First-principles data

Task: estimate the PBEsol on HSE06 geometries result for the model's 2 Hf atoms bonded to five O in the amorphous HfO2 in a stack of HfO2/SiO2 on (001) Si0.75Ge0.25 coherently strained to silicon (remark: atoms' shifts narrowly missed their lab check; one small model of the interface; the alloy is an ordered stand-in; the frozen core made Hf's shifts 21% too large in test molecules).
Answer: mean initial-state ΔBE(Hf 4f) relative to the a-HfO2 interior average 0.11 eV, min ΔEB(Hf 4f, initial state) relative to the amorphous HfO2 interior mean -0.17 eV and maximum initial-state Hf 4f core-level shift relative to the mean line inside the amorphous HfO2 0.39 eV